DFT results

compound; system; functional; remark; A(⁹¹Zr) principal value (smallest in magnitude) [MHz]; ⁹¹Zr principal hyperfine coupling constant of intermediate magnitude [MHz]; ⁹¹Zr hyperfine interaction tensor eigenvalue of greatest magnitude [MHz]
m-ZrO₂; interstitial O, charge +1, spin 1/2, about C1 symmetry, nucleus: Zr with 8 O at 2.05 to 2.79 Å, 2.79 Å from the atom with the most spin; hybrid DFT (HSE06); "this charge is never the stable one; the isotropic part is numerically unsure by about 3 MHz; the isotropic part lacks core polarization"; -1.75; -2.70; -8.41